Computed values

The reaction O-H* + Ta(OMe)5 → O-Ta(OMe)4* + MeOH (first ligand exchange) on low-cristobalite SiO₂(101) carrying 4.9 single (Q³) SiOH groups per 100 Å² (1.63 nm² cell) was studied in r2SCAN+rVV10, where its vacuum-aligned highest occupied eigenvalue of the slab in the final state without any gas-phase product equals -6.94 eV, its lowest unoccupied energy level of the product slab with respect to vacuum, without any gaseous by-product equals -1.57 eV and its reaction-induced change in the cell's outward surface dipole, with any gaseous byproduct removed, relative to the surface before the step equals 0.65 e Å.
the aqueous cleavage of the Ge-O bond of Ge(OH)F2-OSiH3 (a cluster model of SiGe's oxide) by H2O2 (keeping its O-O bond) (3 further explicit waters, etchant at 1 mol/L, associative path) was studied in PBE0-D3(BJ)/SMD//B3LYP-D4 (remark: this method missed its lab check; another of the molecules may react from a side branch more easily), where its activation free energy at 25 °C (largest rise from the reactants or any earlier minimum, on or off the pathway) equals 37.4 kJ mol⁻¹ and its log10 k (Eyring, per bond, k in s⁻¹, 25 °C, 1 M etchant) equals 6.2.
Within PW6B95-D3(BJ)//ωB97X-D3(BJ), the reactant complex of the gas-phase protolysis Ta((CH3)3CN)(N(CH3)2)3 + H2O2 → Ta((CH3)3CN)(N(CH3)2)2(OOH) + HN(CH3)2 (singlet) (remark: not checked against measurements) is found to have an enthalpy relative to the separated reactants at 298 K of -28.0 kJ mol⁻¹.
Within r2SCAN meta-GGA, an O atom (bonded to 1 Ga and 3 Zn; to 1 Ga and 2 Zn without the defect; 2.59 Å from the defect) at an O vacancy (charge 0; the missing O was bonded to 1 Ga and 3 Zn; nearest metals Ga at 1.4 Å, Zn at 1.7 Å, Zn at 1.8 Å, Zn at 2.5 Å and Zn at 3.5 Å) in amorphous multicomponent oxide with In, Ga and Zn cations in a mole ratio of 1:3:6 (remark: not checked against measurements; a learned potential made the glass; with the core hole its sign may differ) is found to have an initial-state chemical shift of the O 1s binding energy from its mean in the defect-free film of 0.02 eV and a change in the atom's initial-state O 1s binding energy on introducing the defect of 0.36 eV.
A mercury-for-gallium substitution (HgGa) in CuAu-I ordered InGaAs₂ in P4̄m2 (In and Ga in alternate (001) planes (the real alloy is mostly random), charge -1, atom: Ga with 4 As at 2.42 to 2.49 Å, 4.2 Å from the defect) was studied in r2SCAN meta-GGA, where its net Bader charge on Ga in the ground state equals 0.68 e and its Δq_Bader(Ga) relative to the pristine bulk equals 0.00 e.
Within r2SCAN meta-GGA, H at the Σ7 [1̄11] symmetric tilt boundary with a (321) boundary plane in bcc W (one solute atom per 0.94 nm²) (remark: not checked against measurements) is found to have a ΔE_seg,FS of an interstitial solute from bulk W, no solute repositioning after cleavage (negative if bound) of -1.62 eV.
Within HSE06 hybrid DFT, the magnesium–vacancy complex (MgGa–VGa) in gallium mononitride (GaN) (net spin 2 μB at charge 0 and 3 μB at charge -1, in a metastable form at charge 0) (remark: may be a broken-symmetry spin state; the spin is unsure) is found to have a generalized coordinate change ΔQ, charge states 0/-1 of 1.74 amu^½ Å and a maximum atomic displacement between charge states 0 and -1 of 0.17 angstrom.
Within binary-encounter-Bethe (BEB) theory on G0W0 levels//ωB97X-D3(BJ), gaseous WCl5(NEtMe) (name: pentachloro(ethylmethylamido)tungsten) (remark: not checked against measurements) is found to have an electron-impact total ionization cross section (TICS) at 70 eV of 33.7 Å², an electron-impact total ionization cross section (TICS) at 100 eV of 32.4 Å², an electron-impact total ionization cross section (TICS) at 200 eV of 25.2 Å², an electron-impact total ionization cross section (TICS) at 500 eV of 14.5 Å² and an electron-impact total ionization cross section (TICS) at 1000 eV of 8.72 Å².
Within CCSD(T)//ωB97X-D3(BJ), the gas-phase dissociation GeMe3(NSi2H6) → GeMe3 + NSi2H6 (remark: not checked against measurements) is found to have a bond cleavage energy at 0 K of 4.32 eV.
Within HSE06 hybrid DFT, an oxygen vacancy with H added, close to the interface between Al₂O₃ and Ga-terminated GaAs(001) (0.1 Å into the amorphous Al2O3 from interface 1, the upper cation-terminated (001) face of GaAs against Al2O3) (remark: one site in one model; includes a wider rearrangement of the stack; a lower structure may be missing; not checked against measurements) is found to have a binding energy of H relative to an interstitial H 5.5 Å into the amorphous Al₂O₃, E_F at the conduction-band minimum of GaAs (positive = bound) of 0.82 eV.
Within RPBE, W5Si3 in I4/mcm (W5Si3-type structure, in shear on (110) along [001], other stresses relaxed) is found to have a true shear stress at a shear strain of 17.5% of 12.1 GPa, a true shear stress at a shear strain of 21% of 13.3 GPa, a true shear stress at a shear strain of 24.5% of 14.4 GPa, a true shear stress at a shear strain of 25.6% of 14.5 GPa, a true shear stress at a shear strain of 26.2% of 14.4 GPa and a true shear stress at a shear strain of 27.1% of 14.2 GPa.
Rh(cyclo-C(CH₂)CHCHCHCH)* → Rh* + cyclo-C(CH₂)CHCHCHCH* on Rh(100) was studied in harmonic transition-state theory on optB88-vdW//rev-vdW-DF2 (remark: the same calculation in rev-vdW-DF2 missed its lab check on barriers; an adsorbate's ring lies on the surface, and has nearly left its metal), where its log₁₀ of the forward rate constant k_f (s⁻¹) at 200 °C equals 5.1, its log₁₀ of the forward rate constant k_f (s⁻¹) at 300 °C equals 6.4 and its log₁₀ of the forward rate constant k_f (s⁻¹) at 400 °C equals 7.3.